## Au₂CsRbSe₄Te₂ [No. 5], +1% [100] uniaxial strain, lateral dimensions fixed
r2SCAN meta-GGA results
lowest zone-center optical phonon frequency (negative if imaginary): 14.29 1/cm
⟨ε_∞⟩: 6.386
orientationally averaged refractive index in the long-wavelength limit: 2.527

## α-CO, 1.5 GPa
DFT-LDA results
lowest zone-center optical phonon frequency (negative if imaginary): 51.04 1/cm

## CaFNSr [No. 160]
PET-MAD-S 1.6 (machine-learned potential) results
lowest zone-center optical phonon frequency (negative if imaginary): 89.00 1/cm

## EuRhSi [No. 129]
r2SCAN meta-GGA results
lowest zone-center optical phonon frequency (negative if imaginary): 89.85 1/cm

## Ti2MoRu [Fm-3m]
PET-OMat-S (machine-learned potential) results
lowest zone-center optical phonon frequency (negative if imaginary): 165.6 1/cm

## V5Pd [P4/mmm]
DFT (PBEsol) results
lowest zone-center optical phonon frequency (negative if imaginary): 72.49 1/cm

## ScIn4GaN6 [C2/m]
DFT (PBEsol) results
lowest zone-center optical phonon frequency (negative if imaginary): 63.98 1/cm

## AlMo [No. 123]
HSE06 hybrid DFT results
lowest zone-center optical phonon frequency (negative if imaginary): 197.5 1/cm

## chalcopyrite GeP₂Zn, -0.5% isotropic strain within the (001) plane
DFT (PBEsol) results
lowest zone-center optical phonon frequency (negative if imaginary): 92.79 1/cm
⟨ε_∞⟩: 12.26
orientationally averaged refractive index in the long-wavelength limit: 3.501
lab value: unstrained GeP2Zn (chalcopyrite, I-42d): electronic permittivity 10.07, refractive index 3.1 (mid-infrared)

## SeTi₂ [No. 194]
MACE-MPA-0 (machine-learned potential) results
lowest zone-center optical phonon frequency (negative if imaginary): 79.36 1/cm

## Lu6AlGaN2 [Fm-3m], on the lattice of Sc6AlGaN2
HSE06 hybrid DFT results
lowest zone-center optical phonon frequency (negative if imaginary): 36.83 1/cm

## AgCuIn₂Te₄ [No. 82], 2 GPa
PET-OMat-S+D3(BJ) (machine-learned potential) results
lowest zone-center optical phonon frequency (negative if imaginary): 23.33 1/cm